At the PBEsol level, rhombohedral InGa$_{2}$B$_{2}$Sb$_{5}$ (space group #160) shows a formation energy from the elements of 0.29 eV atom⁻¹. At the MS1 level, tetragonal Cd$_{4}$BeS$_{5}$ (space group #119) (remark: doubtful: it includes the strain energy of another functional's geometry) shows a formation energy from the elements of -0.68 eV atom⁻¹.